Simulation summary

With PBEsol, we obtain for an individual Cu adatom at the Re(0001) B-step with triangular microfacets (remark: the same calculation in r2SCAN+rVV10 missed its lab check on metal adatoms) an atomic adsorption energy at the ascending step edge, relative to the free atom (negative if bound) of -4.147 eV.
With RPBE, we obtain for a single Hf adatom at a close-packed step of Ta(110) (remark: the same calculation in r2SCAN+rVV10 missed its lab check on metal adatoms) an atomic adsorption energy at the ascending step edge, relative to the free atom (negative if bound) of -6.194 eV.
Calculations on an individual Fe adatom at the Ru(0001) B-step with triangular microfacets with r2SCAN+rVV10 (remark: this method missed its lab check on metal adatoms; the program warned about an electronic state; the slab's magnetism may be an artefact) yield an atomic adsorption energy at the ascending step edge, relative to the free atom (negative if bound) of -4.916 eV.
With PBEsol, we obtain for a single In adatom at a close-packed step of Ag(100) (remark: the same calculation in r2SCAN+rVV10 missed its lab check on metal adatoms) an atomic adsorption energy at the ascending step edge, relative to the free atom (negative if bound) of -3.125 eV.
With RPBE, we obtain for an individual Al adatom at the Mg(0001) B-step with triangular microfacets (remark: the same calculation in r2SCAN+rVV10 missed its lab check on metal adatoms; the adatom is metastable, as it's lower once it enters or rearranges the surface) an atomic adsorption energy at the ascending step edge, relative to the free atom (negative if bound) of -2.715 eV.
Calculations on a single In adatom at a B step (with a triangular microfacet) of Al(111) with PBEsol (remark: the same calculation in r2SCAN+rVV10 missed its lab check on metal adatoms) yield an atomic adsorption energy at the ascending step edge, relative to the free atom (negative if bound) of -2.915 eV.